First-principles data

Within LDA, Br2ClK3 (P-3m1) is found to have an E_form of -2.19 eV/atom.
Within MACE-MPA-0 (machine-learned potential), Mn2Fe3Sn3 intermetallic (Pmmm) (remark: without LO-TO splitting) is found to have an ω_max(Γ) of 220 cm^-1.
Ni3Fe2Co intermetallic (Amm2) was studied in GGA-PBEsol, where its atomic volume equals 10.6 A^3/atom.
stannous oxide (SnO) (Cmce) was studied in GLLB-SC (remark: doubtful), where its hole effective mass (harmonic mean over directions) equals 0.829 m_0.
yttrium gallium aluminum nitride (YGa2AlN4) (I-4) was studied in GGA-PBEsol, where its atomic volume equals 12.5 A^3/atom.
Ta6ZnAu intermetallic (P4/mmm) was studied in PET-OMAD-S (machine-learned potential), where its elastic constant C44 equals 76.89 GPa and its Poisson's ratio from the Hill-averaged bulk and shear moduli equals 0.361.
CdGaN3Si (Cc) was studied in HSE, where its theoretical band gap equals 2.93 eV.
yttrium copper oxide (Y4CuO7) (C2/m) was studied in MACE-MPA-0 (machine-learned potential), where its atomic volume equals 13.3 A^3/atom.
Within HSE, Sc3Au2Ag intermetallic (P4/mmm) is found to have an average DOS within approximately ±0.2 eV of the Fermi level of 0.482 states/eV per atom.
VAu4 (C2/m) was studied in r2SCAN-L, where its magnetic moment per atom equals 0.00 μB per atom. In experiments on VAu4 (I4/m), the saturation moment per atom is 0.2 μB (0 K, approximate value, ordered alloy).
Within PET-MAD-S 1.6+D3(BJ) (machine-learned potential), strontium titanium vanadium oxide (SrTiV2O8) (C2/m) is found to have a θD from elastic constants of 439.2 K.
magnesium manganese tin oxide (MgMn2SnO6) (R3) was studied in MACE-MPA-0 (machine-learned potential), where its bulk modulus B equals 152 GPa.
calcium manganese fluoride (CaMnF6) (P312) was studied in OFR2 (remark: doubtful), where its conduction-band effective mass equals 9.14 m_0.
Within LDA, iodine (I) (I4/mmm) is found to have an average DOS within approximately ±0.2 eV of the Fermi level of 0.469 states/eV per atom.
sodium tantalum oxide (NaTaO3) (Cmmm) was studied in EV93, where its hole effective mass (harmonic mean over directions) equals 2.212 m_0.
Within GGA-PBEsol, Nb5Mn4Ru (P4/mmm) (+1% biaxial strain in the (001) plane) (remark: doubtful: the average over energy may be far from the value at the Fermi level itself, and can even change the other way) is found to have an average DOS within approximately ±0.2 eV of the Fermi level of 0.535 states/eV per atom.
Y5Sc3Sb8 (R-3m) was studied in vdW-DF-C09 (remark: doubtful: it includes the strain energy of another functional's geometry), where its E_form equals -1.14 eV/atom.
Within GGA-PBEsol, strontium chromium molybdenum oxide (SrCrMoO6) (Cm) is found to have an E_form of -2.23 eV/atom.
ScGaB2O6 (R-3) was studied in PET-OMat-S (machine-learned potential), where its Hill-averaged shear modulus GH equals 91.77 GPa, its Young's modulus (Voigt–Reuss–Hill average) equals 233.5 GPa, its elastic constant C11 equals 360.8 GPa, its elastic constant C12 equals 131.8 GPa, its elastic constant C13 equals 91.32 GPa and its elastic constant C33 equals 233.3 GPa.
Hf3Se5Te3Ti (P3m1) was studied in TASK, where its average DOS within approximately ±0.4 eV of the Fermi level equals 0.220 states/eV per atom.
Within GGA-PBEsol, zirconium chromium germanide (ZrCr6Ge6) (P6/mmm) is found to have an atomic volume of 13.6 A^3/atom.
Within GGA-PBEsol, Pt2Si (I4/mmm) (+3.6% biaxial strain in the (100) plane, other dimensions held) is found to have a theoretical band gap of 0.00 eV.
BaGeK2SSe3 (P1) (on the lattice of BaAg2GeSSe3) was studied in HSE, where its theoretical band gap equals 2.50 eV.
Within PET-OMat-S (machine-learned potential), Al3CoCuHf3Pd (P-6) is found to have a Hill-averaged shear modulus GH of 67.27 GPa, a Young's modulus (Voigt–Reuss–Hill average) of 172.8 GPa, an elastic constant C11 of 217.8 GPa, an elastic constant C12 of 71.86 GPa, an elastic constant C13 of 113.4 GPa and an elastic constant C33 of 166.7 GPa.
Within r2SCAN+D3(BJ), zinc metastannate (ZnSnO3) (P4/mbm) is found to have a hole effective mass (harmonic mean over directions) of 1.597 m_0 and a median of the optical transition energies of 7.611 eV.
cadmium zirconate (CdZrO3) (R-3) was studied in r²SCAN, where its atomic volume equals 13.3 A^3/atom.
Ag2AsCuSe4 (Aem2) was studied in GGA-PBEsol, where its atomic volume equals 23.6 A^3/atom.
VCu3 intermetallic (Pm-3m) was studied in GGA-PBEsol, where its bulk modulus B equals 154 GPa.
potassium hexafluoroantimonate(V) (KSbF6) (Fm-3m) (+1.5% uniaxial strain along [001]) was studied in HSE06@PBE, where its theoretical band gap equals 7.82 eV.
cesium copper selenide (CsCuSe) (P63/mmc) (on the lattice of TlCuSe) was studied in GGA-PBEsol, where its hole effective mass (harmonic mean over directions) equals 0.229 m_0, its Hill-averaged shear modulus GH equals 35.35 GPa, its Young's modulus (Voigt–Reuss–Hill average) equals 93.05 GPa, its elastic constant C11 equals 134.0 GPa and its elastic constant C12 equals 69.09 GPa.
Within PET-OMat-S (machine-learned potential), Cs2AgBiBr6 (Fm-3m) (-1.2% biaxial strain in the (001) plane) is found to have an atomic volume of 37.5 A^3/atom.
rhombohedral indium monoselenide was studied in HSE06+D3(BJ) (remark: doubtful: it includes the strain energy of another functional's geometry), where its E_form equals -0.59 eV/atom. When it is measured, the formation enthalpy is -118 kJ/mol, or -0.6115 eV/atom (rhombohedral, 298 K).